Simulation summary

1. H interstitial in amorphous In-Ga-Zn-O (In:Ga:Zn = 3:1:2), realization no. 3 of the 168-atom cell: DD-PBE0 (remark: a learned potential made the glass; the activation energy is too high, to judge by measurements; corrected for the glass's own relaxation) long-range migration barrier from the deepest site (charge +1) 1.36 eV
2. a-InZnO (In:Zn = 2:1), O atom (of a hydroxyl; neighbours Zn at 1.93 Å (which has 4 O), Zn at 2.19 Å (5 O), In at 2.44 Å (6 O); H at 0.986 Å; 0.99 Å from the defect) at interstitial H (charge -1; as a hydroxyl; nearest metals Zn at 2.5 Å, Zn at 2.6 Å, In at 2.7 Å, In at 2.8 Å and In at 2.9 Å): r2SCAN ΔSCF (remark: a learned potential made the glass; metals trap two of the electrons, and in HSE06 such forms are almost never as stable as charge +1; includes a lasting rearrangement of the glass; without the cell's charged background, about 0.2 eV higher per unit of positive charge) core-level O 1s binding-energy shift (relative to its element's mean in the defect-free film) 0.55 eV
3. Rh-on-Rh(211) thermal ALD (Rh(hfac)(CO)2 → CH3OH), doses: 10 Pa for 2 s then 100 Pa for 10 s, with 5 s purges, hfac: hexafluoroacetylacetonate: a mean-field microkinetic model on rev-vdW-DF2 (worse than guessing on published processes) (remark: this model missed its lab check; every site acts as a step edge in the model; the precursor already loosens a ligand as it lands; the model has no sink for the precursor's carbon, so any that stays limits growth; no growth of Rh, with solid C favoured; that may be false, as this functional puts deposition too far uphill) net Rh growth per cycle (100 °C) 0.00 atoms/nm², net Rh growth per cycle (200 °C) 0.00 atoms/nm², net Rh growth per cycle (300 °C) 0.0066 atoms/nm², net Rh growth per cycle (400 °C) 0.00 atoms/nm²
4. Sr-doped, O-deficient Pca2_1 ZrO2 with Sr on 3.12% of cation sites and O vacancies on 1.56% (charge-compensating) plus 1.56% (uncompensated) of the O sites, at zero stress, single quasirandom Zr31SrO62 supercell without domain walls, tensor axes: 1 long axis, 3 along P (P = 0 in fluorite): LDA (remark: not checked against measurements) piezoelectric constant d33 -4.4 pm/V, piezoelectric constant d31 0.9 pm/V, piezoelectric constant d32 -3.4 pm/V, piezoelectric constant d15 -0.9 pm/V, piezoelectric constant d24 9.3 pm/V, piezoelectric constant d33,f of a clamped film (along c) -5.33 pm/V
5. amorphous phase of In-Ga-Zn-O with 1:3:6 cation stoichiometry, Ga atom (bonded to 4 O; 3.50 Å from the defect) at interstitial H (charge -1; as H on metal; nearest metals Zn at 1.6 Å, Zn at 1.9 Å, Zn at 2.7 Å, Ga at 2.9 Å and Zn at 3.3 Å): r²SCAN (remark: not checked against measurements; a learned potential made the glass; usually not the lowest form at this charge; includes a lasting rearrangement of the glass; without the cell's charged background, about 0.2 eV higher per unit of positive charge; with the core hole its sign may differ) initial-state Ga 1s binding-energy shift (relative to its element's mean in the defect-free film) 0.15 eV, initial-state Ga 1s binding-energy shift (relative to the same atom without the defect) 0.05 eV
6. interstitial H close to the interface of HfO2 on the In-terminated (001) surface of InP, 4.3 Å into the amorphous HfO2 from interface 1, the upper cation-terminated (001) face of InP against HfO2, bonded to 1 O at charge +1, bonded to 3 Hf at charge -1: HSE (remark: one site in one model; its depth differs with its charge) net spin moment (charge state -1) 0.00 μB, length of the H atom's shortest bond, to Hf (charge state -1) 2.175 Å, intrinsic atomic orbital (IAO) charge of the H atom (charge state -1) -0.34 e
7. La2O3(0001) (hexagonal, hydroxylated, 10.0 OH/nm²), C atom (in C9H24HfN3; bonded to 2 H, N and C; one of 3 alike) of the adsorbed product of the step O-H* + Hf(NEtMe)4 → O-Hf(NEtMe)3* + HNEtMe, adsorbed at an areal density of 0.83/nm²: r2SCAN on r2SCAN+rVV10 geometries (remark: one of several forms of this termination; the surface is metastable, as it has a lower form; the product may have lower forms) Bader charge of C (ground state) 0.43 e, range of the initial-state C 1s shifts over the like atoms (highest less lowest) 0.41 eV
8. a-GaZnO (Ga:Zn = 1:2), O atom (neighbours Ga at 1.81 Å (which has 4 O), Zn at 1.91 Å (3 O), Zn at 1.93 Å (4 O); 3.91 Å from the defect) at an O vacancy holding one H (charge 0; as H on metal; the missing O was bonded to 1 Ga and 3 Zn; nearest metals Ga at 2.0 Å, Zn at 2.0 Å, Zn at 2.3 Å, Zn at 2.4 Å and Ga at 3.6 Å): LAK on r2SCAN geometries (remark: not checked against measurements; a learned potential made the glass; this form is never the stable one in HSE06) isotropic ¹⁷O hyperfine coupling -36.2 MHz, principal ¹⁷O hyperfine value (smallest in size) -28.9 MHz, principal ¹⁷O hyperfine value (middle in size) -29.1 MHz, principal ¹⁷O hyperfine value (largest in size) -50.6 MHz